First-principles data

vimsite (calcium metaborate dihydrate) by DFT-r2SCAN -> DOS effective mass m_d* of the conduction band 0.56 m_e, effective density of states in the conduction band at 300 K 1e+19 cm⁻³, energy separation to the next conduction band 1.30 eV, effective mass of a hole (m*_h) 3.5 m_e, effective hole mass for density of states calculations 5.3 m_e, N_V (300 K) 3.1e+20 cm⁻³
Cs2ZrI5Br (space group I4mm) by r2SCAN+rVV10 -> DOS effective mass m_d* of the conduction band 2.4 m_e, effective density of states in the conduction band at 300 K 9.6e+19 cm⁻³, energy separation to the next conduction band 0.05 eV, effective mass of a hole (m*_h) 1.2 m_e, effective hole mass for density of states calculations 3.0 m_e, N_V (300 K) 1.3e+20 cm⁻³
RaPb3O4 (space group P-62c) by DFT-r2SCAN -> DOS effective mass m_d* of the conduction band 0.39 m_e, effective density of states in the conduction band at 300 K 6.2e+18 cm⁻³, energy separation to the next conduction band 0.39 eV, effective mass of a hole (m*_h) 1.3 m_e, effective hole mass for density of states calculations 2.1 m_e, N_V (300 K) 7.5e+19 cm⁻³
Bi2SnSe4 (space group R-3m) by r2SCAN+rVV10 -> DOS effective mass m_d* of the conduction band 0.23 m_e, effective density of states in the conduction band at 300 K 2.8e+18 cm⁻³, energy separation to the next conduction band 0.85 eV, effective mass of a hole (m*_h) 0.38 m_e, effective hole mass for density of states calculations 0.80 m_e, N_V (300 K) 1.8e+19 cm⁻³
Cs3Fe2Cl9 (space group No. 194) by r2SCAN+U+rVV10 -> DOS effective mass m_d* of the conduction band 10 m_e, effective density of states in the conduction band at 300 K 7.9e+20 cm⁻³, energy distance to the next-lowest conduction band with the same spin orientation 0.00 eV, effective mass of a hole (m*_h) 3.3 m_e, effective hole mass for density of states calculations 5.0 m_e, N_V (300 K) 2.8e+20 cm⁻³
scheelite-type NH4ReO4 by r2SCAN+rVV10 -> DOS effective mass m_d* of the conduction band 3.7 m_e, effective density of states in the conduction band at 300 K 1.8e+20 cm⁻³, energy separation to the next conduction band 0.07 eV, effective mass of a hole (m*_h) 11 m_e, effective hole mass for density of states calculations 20 m_e, N_V (300 K) 2.2e+21 cm⁻³
Li2PbGeSe4 (space group No. 8) by DFT-r2SCAN -> DOS effective mass m_d* of the conduction band 0.76 m_e, effective density of states in the conduction band at 300 K 1.7e+19 cm⁻³, energy separation to the next conduction band 0.70 eV, effective mass of a hole (m*_h) 0.73 m_e, effective hole mass for density of states calculations 0.94 m_e, N_V (300 K) 2.3e+19 cm⁻³
beta-neptunium tribromide by r2SCAN+rVV10 -> DOS effective mass m_d* of the conduction band 11 m_e, effective density of states in the conduction band at 300 K 9.2e+20 cm⁻³, energy distance to the next-lowest conduction band with the same spin orientation 0.00 eV, effective mass of a hole (m*_h) 7.0 m_e, hole mass m_h along the layers 5.0 m_e, effective hole mass for density of states calculations 8.9 m_e